We ran r²SCAN on Ge-doped GaSb (F-43m, 6.25% of Ga sites substituted, 1.1×10²¹ cm⁻³) (periodically arranged neutral impurities, cell dimensions from r2SCAN+rVV10 for the undoped crystal, no spin-orbit interaction) (remark: not checked against measurements; the mass is rough, as the band is strongly mixed) and found that its v$_{doped}$/v$_{undoped}$ (band velocity at the Fermi surface, supercell folding corrected) is 1. We ran TASK on r2SCAN geometries on BAs (F-43m) with Si on 3.12% of the As sites (1.1×10²¹ cm⁻³) (periodic array of neutral dopants, at the undoped r2SCAN lattice, no spin-orbit coupling) (remark: not checked against measurements) and found that its v$_{doped}$/v$_{undoped}$ (band velocity at the Fermi surface, supercell folding corrected) is 0.98, its fraction of spectral weight remaining in the unfolded band at the Fermi surface (FS) is 97 %, its relative Si weight in the band's Fermi-surface states is 3.1 % and its wavefunction weight of the undoped band on the replaced atom at k$_{F}$ is 1.8 %. We ran r²SCAN on ZnO (P63mc) with Nb on 1.39% of the Zn sites (5.9×10²⁰ cm⁻³) (periodic array of neutral dopants, at the undoped r2SCAN lattice, site symmetry m, no spin-orbit coupling) (remark: not checked against measurements; another form is close in energy, and other methods may prefer it) and found that its v$_{doped}$/v$_{undoped}$ (band velocity at the Fermi surface, supercell folding corrected) is 0.99, its fraction of spectral weight remaining in the unfolded band at the Fermi surface (FS) is 97 %, its relative Nb weight in the band's Fermi-surface states is 0.8 % and its wavefunction weight of the undoped band on the replaced atom at k$_{F}$ is 0.6 %. We ran LAK on r2SCAN geometries on 3C-SiC (F-43m) with Mg on 1.56% of the C sites (7.6×10²⁰ cm⁻³) (periodic array of neutral dopants, at the undoped r2SCAN lattice, site symmetry 3m, no spin-orbit coupling) (remark: not checked against measurements; another form is close in energy, and other methods may prefer it) and found that its band velocity relative to the undoped band's, corrected for the dopant array's band folding, valence band, at the level one hole per dopant would reach is 0.90, its spectral weight retained by the unfolded valence band at the level one hole per dopant would reach is 83 %, its percentage of valence-band character on Mg at the hole Fermi level for one hole per dopant is 0.1 % and its original-atom share of the valence band before doping at the one-hole-per-dopant level is 1.1 %. When c-BN:Si (F-43m) with Si_B on 1.56% of B sites, 1.3×10²¹ cm⁻³ (neutral dopants arranged periodically, fixed undoped r2SCAN cell, without spin-orbit interaction) is calculated with LAK on r2SCAN geometries (remark: not checked against measurements), the v$_{doped}$/v$_{undoped}$ (band velocity at the Fermi surface, supercell folding corrected) is 0.99, the fraction of spectral weight remaining in the unfolded band at the Fermi surface (FS) is 95 %, the relative Si weight in the band's Fermi-surface states is 7.1 % and the wavefunction weight of the undoped band on the replaced atom at k$_{F}$ is 1.0 %. When Na-doped ZnSe (F-43m, 6.9×10²⁰ cm⁻³, 3.12% of Zn sites substituted) (neutral dopants arranged periodically, fixed undoped r2SCAN cell, without spin-orbit interaction) is calculated with HSE06 on r2SCAN geometries (remark: not checked against measurements), the v$_{doped}$/v$_{undoped}$ (band velocity at the Fermi surface, supercell folding corrected) is 0.91, the fraction of spectral weight remaining in the unfolded band at the Fermi surface (FS) is 84 %, the relative Na weight in the band's Fermi-surface states is 0.3 % and the wavefunction weight of the undoped band on the replaced atom at k$_{F}$ is 0.6 %. When Si-doped BAs (F-43m, 3.12% of B sites substituted, 1.1×10²¹ cm⁻³) (neutral dopants arranged periodically, fixed undoped r2SCAN cell, without spin-orbit interaction) is calculated with TASK on r2SCAN geometries (remark: not checked against measurements), the v$_{doped}$/v$_{undoped}$ (band velocity at the Fermi surface, supercell folding corrected) is 0.98, the fraction of spectral weight remaining in the unfolded band at the Fermi surface (FS) is 96 %, the relative Si weight in the band's Fermi-surface states is 4.6 % and the wavefunction weight of the undoped band on the replaced atom at k$_{F}$ is 1.4 %. We ran TASK on r2SCAN geometries on α-Ga2O3 (R-3c) with Ta on 3.12% of the Ga sites (1.3×10²¹ cm⁻³) (periodic array of neutral dopants, at the undoped r2SCAN lattice, site symmetry 1, no spin-orbit coupling) (remark: not checked against measurements; another form is close in energy, and other methods may prefer it; the mass is rough, as the band is strongly mixed; dopant states pin the Fermi level, so the carrier count is an estimate) and found that its band velocity relative to the undoped band's (corrected for the array's band folding, conduction band, at the level that 0.5 electrons per dopant would reach) is 0.90. We ran r²SCAN on ZnO (space group P63mc) doped with 1.2×10²¹ cm⁻³ Pb (2.78% of the Zn sublattice) (neutral dopants arranged periodically, fixed undoped r2SCAN cell, without spin-orbit interaction) (remark: not checked against measurements) and found that its CB velocity ratio (doped/undoped, corrected for zone folding, at the E$_{F}$ expected for 1 e⁻ per dopant) is 0.93, its spectral weight retained by the unfolded CB at the energy that one electron per dopant would fill it to is 80 %, its contribution of lead orbitals to the conduction band at the hypothetical Fermi surface for one electron per dopant is 3.4 % and its CB weight on replaced host atom (undoped, at E$_{F}$ for n = N$_{dopant}$) is 1.2 %. When cubic In$_{2}$O$_{3}$ (space group Ia-3) in which Cl replaces 1.04% of the O atoms (4.8×10²⁰ cm⁻³) (neutral dopants arranged periodically, fixed undoped r2SCAN cell, without spin-orbit interaction) is calculated with r²SCAN (remark: not checked against measurements), the v$_{doped}$/v$_{undoped}$ (band velocity at the Fermi surface, supercell folding corrected) is 1, the fraction of spectral weight remaining in the unfolded band at the Fermi surface (FS) is 99 %, the relative Cl weight in the band's Fermi-surface states is 0.4 % and the wavefunction weight of the undoped band on the replaced atom at k$_{F}$ is 0.4 %. We ran r²SCAN on diamond (Fd-3m structure) in which thallium substitutes for 1.56% of the carbon atoms (2.8×10²¹ impurities per cubic centimeter) (neutral dopants arranged periodically, fixed undoped r2SCAN cell, without spin-orbit interaction) (remark: not checked against measurements) and found that its band velocity relative to the undoped band's, corrected for the dopant array's band folding, valence band, at the level one hole per dopant would reach is 0.79, its spectral weight retained by the unfolded valence band at the level one hole per dopant would reach is 61 %, its percentage of valence-band character on Tl at the hole Fermi level for one hole per dopant is 2.8 % and its original-atom share of the valence band before doping at the one-hole-per-dopant level is 1.6 %. We ran TASK on r2SCAN geometries on MgZnO2 (Pmc21) with Nb on 3.12% of the Zn sites (6.6×10²⁰ cm⁻³) (ordered alloy, periodic array of neutral dopants, at the undoped r2SCAN lattice, no spin-orbit coupling) (remark: not checked against measurements) and found that its v$_{doped}$/v$_{undoped}$ (band velocity at the Fermi surface, supercell folding corrected) is 0.97, its fraction of spectral weight remaining in the unfolded band at the Fermi surface (FS) is 96 %, its relative Nb weight in the band's Fermi-surface states is 2.2 % and its wavefunction weight of the undoped band on the replaced atom at k$_{F}$ is 1.1 %. We ran LAK on r2SCAN geometries on AlN (space group P63mc) doped with 1.3×10²¹ cm⁻³ As (2.78% of the N sublattice) (neutral dopants arranged periodically, fixed undoped r2SCAN cell, without spin-orbit interaction) (remark: not checked against measurements) and found that its CB velocity ratio (doped/undoped, corrected for zone folding, at the E$_{F}$ expected for 1 e⁻ per dopant) is 0.94, its spectral weight retained by the unfolded CB at the energy that one electron per dopant would fill it to is 67 %, its contribution of arsenic orbitals to the conduction band at the hypothetical Fermi surface for one electron per dopant is 1.0 % and its CB weight on replaced host atom (undoped, at E$_{F}$ for n = N$_{dopant}$) is 0.9 %. When GaN (space group P63mc) doped with 1.2×10²¹ cm⁻³ Pb (2.78% of the Ga sublattice) (neutral dopants arranged periodically, fixed undoped r2SCAN cell, without spin-orbit interaction) is calculated with TASK on r2SCAN geometries (remark: not checked against measurements), the CB velocity ratio (doped/undoped, corrected for zone folding, at the E$_{F}$ expected for 1 e⁻ per dopant) is 0.94, the spectral weight retained by the unfolded CB at the energy that one electron per dopant would fill it to is 81 %, the contribution of lead orbitals to the conduction band at the hypothetical Fermi surface for one electron per dopant is 3.0 % and the CB weight on replaced host atom (undoped, at E$_{F}$ for n = N$_{dopant}$) is 1.0 %. When AlP (F-43m) with Mg on 3.12% of the Al sites (7.6×10²⁰ cm⁻³) (periodic array of neutral dopants, at the undoped r2SCAN lattice, no spin-orbit coupling) is calculated with r²SCAN (remark: not checked against measurements), the v$_{doped}$/v$_{undoped}$ (band velocity at the Fermi surface, supercell folding corrected) is 0.93, the fraction of spectral weight remaining in the unfolded band at the Fermi surface (FS) is 79 %, the relative Mg weight in the band's Fermi-surface states is 1.3 % and the wavefunction weight of the undoped band on the replaced atom at k$_{F}$ is 0.5 %. When Cu-doped ZnTe (F-43m, 5.6×10²⁰ cm⁻³, 3.12% of Zn sites substituted) (periodically arranged neutral impurities, cell dimensions from r2SCAN+rVV10 for the undoped crystal, no spin-orbit interaction) is calculated with TASK on r2SCAN geometries (remark: not checked against measurements; the mass is rough, as the band is strongly mixed), the v$_{doped}$/v$_{undoped}$ (band velocity at the Fermi surface, supercell folding corrected) is 0.90. When ZnO (P63mc) with Bi on 6.25% of the Zn sites (2.6×10²¹ cm⁻³) (periodic array of neutral dopants, at the undoped r2SCAN lattice, no spin-orbit coupling) is calculated with HSE06 on r2SCAN geometries (remark: not checked against measurements; the mass is rough, as the band is strongly mixed), the v$_{doped}$/v$_{undoped}$ (band velocity at the Fermi surface, supercell folding corrected) is 0.81. When Zn-substituted 4H-SiC (P63mc, dopant concentration 7.6×10²⁰ cm⁻³, 1.56% of Si positions) (charge-neutral periodic doping, hexagonal site bonded to 4 carbon atoms, cell fixed to the undoped r2SCAN lattice, dopant site symmetry 3m, no spin-orbit interaction) is calculated with LAK on r2SCAN geometries (remark: not checked against measurements; another form is close in energy, and other methods may prefer it), the band velocity relative to the undoped band's, corrected for the dopant array's band folding, valence band, at the level one hole per dopant would reach is 0.87, the spectral weight retained by the unfolded valence band at the level one hole per dopant would reach is 63 %, the percentage of valence-band character on Zn at the hole Fermi level for one hole per dopant is 4.8 % and the original-atom share of the valence band before doping at the one-hole-per-dopant level is 0.4 %. We ran LAK on r2SCAN geometries on AlAs (F-43m) with Ge on 1.56% of the As sites (3.4×10²⁰ cm⁻³) (periodic array of neutral dopants, at the undoped r2SCAN lattice, no spin-orbit coupling) (remark: not checked against measurements; its carriers are neither clearly free nor bound) and found that its band velocity relative to the undoped band's, corrected for the dopant array's band folding, valence band, at the level one hole per dopant would reach is 0.81, its spectral weight retained by the unfolded valence band at the level one hole per dopant would reach is 57 %, its percentage of valence-band character on Ge at the hole Fermi level for one hole per dopant is 17 % and its original-atom share of the valence band before doping at the one-hole-per-dopant level is 1.3 %. When Sn-doped AlP (F-43m, 6.25% of Al sites substituted, 1.5×10²¹ cm⁻³) (neutral dopants arranged periodically, fixed undoped r2SCAN cell, without spin-orbit interaction) is calculated with TASK on r2SCAN geometries (remark: not checked against measurements; the mass is rough, as the band is strongly mixed), the v$_{doped}$/v$_{undoped}$ (band velocity at the Fermi surface, supercell folding corrected) is 0.82. We ran r²SCAN on heavily Pb-doped 4H-SiC (P6_3mc) with 6.25% substitution on the C sublattice (3.0×10²¹ cm⁻³) (charge-neutral periodic doping, hexagonal site bonded to 4 silicon atoms, cell fixed to the undoped r2SCAN lattice, dopant site symmetry 3m, no spin-orbit interaction) (remark: not checked against measurements; the structure may be peculiar to so small a cell; another form is close in energy, and other methods may prefer it; the doped cell is a semimetal) and found that its CB velocity ratio (doped/undoped, corrected for zone folding, at the E$_{F}$ expected for 1 e⁻ per dopant) is 0.92, its spectral weight retained by the unfolded CB at the energy that one electron per dopant would fill it to is 72 %, its contribution of lead orbitals to the conduction band at the hypothetical Fermi surface for one electron per dopant is 5.5 % and its CB weight on replaced host atom (undoped, at E$_{F}$ for n = N$_{dopant}$) is 1.5 %. We ran r²SCAN on MgZnO$_{2}$ in space group Pmc2₁ with 3.12% Zr substitution on the Mg sublattice, 6.6×10²⁰ cm⁻³ (ordered alloy phase, periodic dopants in the neutral charge state, undoped r2SCAN lattice vectors, spin-orbit effects omitted) (remark: not checked against measurements) and found that its v$_{doped}$/v$_{undoped}$ (band velocity at the Fermi surface, supercell folding corrected) is 1, its fraction of spectral weight remaining in the unfolded band at the Fermi surface (FS) is 96 %, its relative Zr weight in the band's Fermi-surface states is 0.9 % and its wavefunction weight of the undoped band on the replaced atom at k$_{F}$ is 0.3 %. When ZnO (P63mc) with Br on 1.39% of the O sites (5.9×10²⁰ cm⁻³) (periodic array of neutral dopants, at the undoped r2SCAN lattice, no spin-orbit coupling) is calculated with LAK on r2SCAN geometries (remark: not checked against measurements), the v$_{doped}$/v$_{undoped}$ (band velocity at the Fermi surface, supercell folding corrected) is 1, the fraction of spectral weight remaining in the unfolded band at the Fermi surface (FS) is 98 %, the relative Br weight in the band's Fermi-surface states is 0.6 % and the wavefunction weight of the undoped band on the replaced atom at k$_{F}$ is 0.7 %. We ran r²SCAN on hafnium-doped cubic-phase SrTiO$_{3}$ (Pm-3m) (Hf on 3.7% of Ti sites, 6.2×10²⁰ Hf atoms per cm³) (neutral dopants arranged periodically, fixed undoped r2SCAN cell, without spin-orbit interaction) (remark: not checked against measurements; forms that distort the whole host were lower) and found that its CB velocity ratio (doped/undoped, corrected for zone folding, at the E$_{F}$ expected for 1 e⁻ per dopant) is 1.01, its spectral weight retained by the unfolded CB at the energy that one electron per dopant would fill it to is 83 %, its contribution of hafnium orbitals to the conduction band at the hypothetical Fermi surface for one electron per dopant is 0.2 % and its CB weight on replaced host atom (undoped, at E$_{F}$ for n = N$_{dopant}$) is 3.6 %. When InN (space group P63mc) doped with 2.0×10²¹ cm⁻³ Sn (6.25% of the In sublattice) (neutral dopants arranged periodically, fixed undoped r2SCAN cell, without spin-orbit interaction) is calculated with LAK on r2SCAN geometries (remark: not checked against measurements), the v$_{doped}$/v$_{undoped}$ (band velocity at the Fermi surface, supercell folding corrected) is 1, the fraction of spectral weight remaining in the unfolded band at the Fermi surface (FS) is 96 %, the relative Sn weight in the band's Fermi-surface states is 4.2 % and the wavefunction weight of the undoped band on the replaced atom at k$_{F}$ is 2.6 %. When Si$_{3}$Ge (P-4m2) doped with bismuth to 3.8×10²⁰ cm⁻³ (1.04% of the silicon sites) (ordered (non-random) alloy, ordered array of neutral dopants, site adjacent to 2 Si and 2 Ge atoms, undoped-host r2SCAN cell, site point group C2v, SOC off) is calculated with r²SCAN (remark: not checked against measurements; another form is close in energy, and other methods may prefer it), the v$_{doped}$/v$_{undoped}$ (band velocity at the Fermi surface, supercell folding corrected) is 0.97, the fraction of spectral weight remaining in the unfolded band at the Fermi surface (FS) is 93 %, the relative Bi weight in the band's Fermi-surface states is 3.0 % and the wavefunction weight of the undoped band on the replaced atom at k$_{F}$ is 0.7 %. When GaN (space group P63mc) doped with 1.2×10²¹ cm⁻³ Bi (2.78% of the N sublattice) (neutral dopants arranged periodically, fixed undoped r2SCAN cell, without spin-orbit interaction) is calculated with LAK on r2SCAN geometries (remark: not checked against measurements), the CB velocity ratio (doped/undoped, corrected for zone folding, at the E$_{F}$ expected for 1 e⁻ per dopant) is 0.98, the spectral weight retained by the unfolded CB at the energy that one electron per dopant would fill it to is 87 %, the contribution of bismuth orbitals to the conduction band at the hypothetical Fermi surface for one electron per dopant is 0.9 % and the CB weight on replaced host atom (undoped, at E$_{F}$ for n = N$_{dopant}$) is 1.7 %. We ran TASK on r2SCAN geometries on hexagonal InN (P63mc) in which C substitutes for 2.78% of the In (dopant concentration 8.9×10²⁰ cm⁻³) (neutral dopants repeated periodically, r2SCAN lattice constants of the undoped host, site symmetry m (C$_{s}$), SOC neglected) (remark: not checked against measurements) and found that its v$_{doped}$/v$_{undoped}$ (band velocity at the Fermi surface, supercell folding corrected) is 0.87, its fraction of spectral weight remaining in the unfolded band at the Fermi surface (FS) is 77 %, its relative C weight in the band's Fermi-surface states is 2.6 % and its wavefunction weight of the undoped band on the replaced atom at k$_{F}$ is 1.1 %. We ran r²SCAN on β-Ga2O3 (C2/m) with V on 1.67% of the Ga sites (6.3×10²⁰ cm⁻³) (periodic array of neutral dopants, site beside 6 O, at the undoped r2SCAN lattice, no spin-orbit coupling) (remark: not checked against measurements) and found that its CB velocity ratio (doped/undoped, corrected for zone folding, at the E$_{F}$ expected for 1 e⁻ per dopant) is 0.98, its spectral weight retained by the unfolded CB at the energy that one electron per dopant would fill it to is 98 %, its contribution of vanadium orbitals to the conduction band at the hypothetical Fermi surface for one electron per dopant is 1.2 % and its CB weight on replaced host atom (undoped, at E$_{F}$ for n = N$_{dopant}$) is 0.9 %. When α-phase Ga$_{2}$O$_{3}$ (R-3c) where In occupies 1.56% of the Ga sites, dopant density 6.5 × 10²⁰ cm⁻³ (neutral dopants arranged periodically, fixed undoped r2SCAN cell, without spin-orbit interaction) is calculated with r²SCAN (remark: not checked against measurements), the CB velocity ratio (doped/undoped, corrected for zone folding, at the E$_{F}$ expected for 1 e⁻ per dopant) is 1, the spectral weight retained by the unfolded CB at the energy that one electron per dopant would fill it to is 100 %, the contribution of indium orbitals to the conduction band at the hypothetical Fermi surface for one electron per dopant is 1.5 % and the CB weight on replaced host atom (undoped, at E$_{F}$ for n = N$_{dopant}$) is 0.8 %. We ran r2SCAN on r2SCAN+rVV10 geometries on Se-site-doped 2H-MoSe$_{2}$ (P63/mmc) with an atomic ratio S/(Se + S) of 2.08% (6.7×10²⁰ cm⁻³) (non-SOC calculation, bulk layered phase, ordered array of charge-neutral dopants, undoped lattice constants from r2SCAN+rVV10) (remark: not checked against measurements) and found that its CB velocity ratio (doped/undoped, corrected for zone folding, at the E$_{F}$ expected for 1 e⁻ per dopant) is 0.99, its spectral weight retained by the unfolded CB at the energy that one electron per dopant would fill it to is 99 %, its contribution of sulfur orbitals to the conduction band at the hypothetical Fermi surface for one electron per dopant is 0.5 % and its CB weight on replaced host atom (undoped, at E$_{F}$ for n = N$_{dopant}$) is 0.5 %. When Se-site-doped 2H-MoSe$_{2}$ (P63/mmc) with an atomic ratio Ge/(Se + Ge) of 2.08% (6.7×10²⁰ cm⁻³) (non-SOC calculation, bulk layered phase, ordered array of charge-neutral dopants, undoped lattice constants from r2SCAN+rVV10) is calculated with TASK on r2SCAN+rVV10 geometries (remark: not checked against measurements), the band velocity relative to the undoped band's, corrected for the dopant array's band folding, valence band, at the level one hole per dopant would reach is 0.78, the spectral weight retained by the unfolded valence band at the level one hole per dopant would reach is 68 %, the percentage of valence-band character on Ge at the hole Fermi level for one hole per dopant is 2.3 % and the original-atom share of the valence band before doping at the one-hole-per-dopant level is 0.5 %.